We ran rev-vdW-DF2 on one Ag adatom on H-terminated Ru(0001) with H in every fcc hollow (remark: the same calculation in r2SCAN+rVV10 missed its lab check on barriers) and found that its E_a for hopping along the fast-diffusion direction is 0.194 eV.
When a lone Si ad-atom directly on TiN(100), with no layer in between is calculated with RPBE (remark: the same calculation in r2SCAN+rVV10 missed its lab check on barriers), the E_a for hopping along the fast-diffusion direction is 0.837 eV.
When a single Ru adatom on Co(0001) with Ge in a quarter of its top layer is calculated with r2SCAN+rVV10 (remark: not checked against measurements; functionals disagree on its spin; the added element's arrangement is assumed), the E_a for hopping along the fast-diffusion direction is 0.330 eV and the adatom–surface atom exchange barrier, E_ex is 0.657 eV.
We ran RPBE on an isolated Cu adatom on Cu(111) with in-surface W at a concentration of 1/4 ML (remark: not checked against measurements; the added element's arrangement is assumed) and found that its E_a for hopping along the fast-diffusion direction is 0.154 eV and its adatom–surface atom exchange barrier, E_ex is 0.576 eV.
When an isolated Mo adatom on Mo(110) with in-surface Ag at a concentration of 1/4 ML is calculated with GGA-PBEsol (remark: not checked against measurements; the added element's arrangement is assumed), the E_a for hopping along the fast-diffusion direction is 1.789 eV and the adatom–surface atom exchange barrier, E_ex is 1.535 eV.
When the Ru monomer on W(110) with a quarter of the first-layer atoms replaced by Mg is calculated with r2SCAN+rVV10 (remark: not checked against measurements; the added element's arrangement is assumed), the E_a for hopping along the fast-diffusion direction is 2.100 eV and the adatom–surface atom exchange barrier, E_ex is 2.040 eV.
We ran r2SCAN+rVV10 on the Cu monomer on Ta(110) with a quarter of the first-layer atoms replaced by In (remark: not checked against measurements; the added element's arrangement is assumed) and found that its E_a for hopping along the fast-diffusion direction is 0.767 eV.
When an isolated Ir adatom on Ir(111) with in-surface Ga at a concentration of 1/4 ML is calculated with GGA-PBEsol (remark: not checked against measurements; the added element's arrangement is assumed), the E_a for hopping along the fast-diffusion direction is 0.373 eV and the adatom–surface atom exchange barrier, E_ex is 0.644 eV.